Computed values

When an Al atom (in CH4AlO; bonded to O and C, and to 2 O of the surface) of the adsorbed product of the step O-AlMe2* + H2O → O-AlMe(OH)* + CH4 (earlier: AlMe3 monomer binds at O-H and loses Me as CH4) on hydroxylated α-Al2O3(0001), with 15.3 bridging OH per nm² (coverage 0.73 per nm²) is calculated with r2SCAN on r2SCAN+rVV10 geometries (remark: the product may have lower forms), the Bader charge of Al (ground state) is 2.43 e, the Bader charge of Al (with the core hole, counting its charge) is 2.75 e and the adsorbate's gain of Bader electrons with the core hole (which overstates the charge transfer) is 0.28.